DFT results

## Ti$_6$CoCu$_5$ (Cmm2)
PBEsol results
remark: without LO-TO splitting
maximum zone-center phonon frequency (no LO-TO splitting): 309 1/cm

## NiCuIn$_4$ (P4/mmm)
PET-OMat-S (machine-learned potential) results
remark: without LO-TO splitting
maximum zone-center phonon frequency (no LO-TO splitting): 175 1/cm